Computed values

Nb$_2$Ba$_4$O$_9$(11-20) (P-62m)
functional: r²SCAN
surface formation energy: 0.73 J/m²

Mn$_2$Er$_2$Si$_2$C (C2/m)
functional: r²SCAN
modulus of elasticity in shear: 72 GPa
modulus of elasticity in tension: 175 GPa

stannite HgCu$_2$GeTe$_4$(111) (I-42m)
functional: r2SCAN+rVV10
surface formation energy: 0.51 J/m²

low-temperature orthorhombic NiLa$_2$O$_4$
functional: r2SCAN+U
bulk modulus: 141 GPa